tetragonal Ru<sub>2</sub>WO<sub>6</sub> (P-42<sub>1</sub>m, No. 113) by r2SCAN (remark: the magnetic order is undecided) -> maximum local moment m<sub>max</sub> 0.77 μ_B, saturation magnetisation μ_0M_s 0.12 T, spin polarization ratio at the Fermi energy (absolute value) 42 %, energetic preference for ferromagnetism over the lowest-lying alternative ordering -14.1 meV per magnetic atom